Simulation summary

Within BEEF-vdW, Ag4PtRh4Pd3 [#8] is found to have a DOS near EF (about ±0.4 eV) of 1.374 states/eV per atom and an energy relative to the composition-weighted average of RhPtAg and PdRhAg in their P2/m forms of -2.064 meV atom⁻¹.

Within r2SCAN, Ta2ZrSiC4 [#156] is found to have a DOS near EF (about ±0.2 eV) of 0.567 states/eV per atom.

Within PBEsol, Cd2GaZr5 [#140] is found to have a formation energy of -0.23 eV atom⁻¹.

Within LDA, an ultrathin sheet of MoTaS3Te [#10] (1 ML) (remark: doubtful) is found to have a WF of 5.10 eV.

Within HSE06, OsK2CsO4(100) surface [#119] (9.6-Å-thick slab) is found to have a largest single-site spin moment (m_max) of 0.424 μB.

The (10-10) surface of Ru5Ir [P-62m] (16.2 Å film) was studied in PBEsol, where its surface energy σ equals 3.91 J/m^2.

A neutral vacant Y site (site 1 of 4) in ordered Y3Sc0.5Al0.5N4 [#10] (calculated in a cell of 32 atoms) was studied in HSE06 (remark: doubtful: the moment doesn't fit the electron count, so bands are partly filled on this k-mesh), where its calculated largest energy gap near the Fermi level equals 0.862 eV, its calculated HOMO-LUMO gap equals 0.000 eV, its net magnetic moment of the simulation cell (spin only) equals 2.75 μB and its largest single-site spin moment (m_max) equals 0.491 μB.

Neutral Cu in an interstitial position in MnAt2 [#12] (At-rich limit, 36-atom supercell) was studied in r2SCAN (remark: doubtful: it includes the strain energy of another functional's geometry), where its formation energy equals 2.59 eV.

Ag on the Li site in Nb4LaLi3O12 [#204] (1 of 6 replaced) was studied in PBEsol, where its DOS near EF (about ±0.4 eV) equals 0.197 states/eV per atom.

Within r2SCAN, orthorhombic InLiS2(100) surface (3.4-Å-thick slab) is found to have a surface energy σ of 0.44 J/m^2.

Si on the C site in Ni3C [#167] (1 of 8 replaced) was studied in r2SCAN+rVV10, where its substitutional energy equals 0.79 eV.

Within DD-r2SCANH, ZnCa3O4 [#31] is found to have a calculated largest energy gap near the Fermi level of 5.335 eV and a calculated HOMO-LUMO gap of 5.335 eV.